Computed values

We ran PBEsol on HSE06 geometries on B on Al's site next to a vacancy of N in wurtzite AlN (P63mc) (charge 0, spin 1/2, about Cs symmetry, nucleus: Al with 3 N at 1.90 to 1.92 Å, 3.34 Å from the atom with the most spin, mean of 2 alike) and found that its quadrupole coupling eQVzz/h of ²⁷Al is 5.94 MHz and its net spin on the atom (in its Voronoi cell) is 0.053 electrons.
When an O atom (bonded to 4 In; to 3 In without the defect; 2.87 Å from the defect) at an O vacancy holding one H (charge -1; as H on metal; the missing O was bonded to 4 In; nearest metals In at 1.9 Å, In at 2.2 Å, In at 2.4 Å, In at 2.4 Å and In at 3.4 Å) in In2O3 (amorphous) is calculated with HSE06 on r²SCAN geometries (remark: such values missed their lab check; a learned potential made the glass; it may ionize in a larger cell; metals trap two of the electrons, and in HSE06 such forms are almost never as stable as charge +1; includes a lasting rearrangement of the glass), the quadrupole coupling C_Q of ¹⁷O is 5.07 MHz.